Computed values

| Formula | Functional | Minimum adatom–Hf distance at the TS of the lowest-barrier hop [angstrom] | zTS − z_top(clean) for the lowest-barrier hop [angstrom] | Absolute value of the Hirshfeld-projected spin moment on the adatom, easiest-hop TS [Bohr magnetons] |
|---|---|---|---|---|
| lone Mg ad-atom on Hf(0001) | DFT-PBEsol | 2.97 | 2.41 | 0.00 |